Computed values

formula & system & theory & result \\
\hline
isolated neutral Tl–Bi diatomic system & lowest-energy electronic state found & scalar-relativistic r2SCAN & energy of the next electron configuration found above the lowest (0.45 Å apart) 0.49 eV; energy of the next electron configuration found above the lowest (0.5 Å apart) 0.04 eV; energy of the next electron configuration found above the lowest (0.8 Å apart) 0.27 eV; energy of the next electron configuration found above the lowest (0.9 Å apart) 0.77 eV; energy of the next electron configuration found above the lowest (1 Å apart) 0.86 eV; energy of the next electron configuration found above the lowest (2 Å apart) 0.60 eV \\
isolated neutral Li–Be diatomic system & lowest-energy electronic state found & scalar-relativistic r2SCAN & energy of the next electron configuration found above the lowest (1.8 Å apart) 0.17 eV; energy of the next electron configuration found above the lowest (2 Å apart) 0.16 eV; energy of the next electron configuration found above the lowest (2.2 Å apart) 0.40 eV \\